Computed values

a-SiO2 (4.1 OH/nm²), intact adsorbed Sn(NMe2)4, surface concentration Γ = 0.69 nm⁻² | r2SCAN on r2SCAN+rVV10 geometries (remark: one small patch, and a learned potential made the glass; the surface is metastable, as it has a lower form; at best metastable, as a reacted form is lower) | shift of the vacuum level by the adsorbate (relative to the adsorbate-free surface) -0.87 eV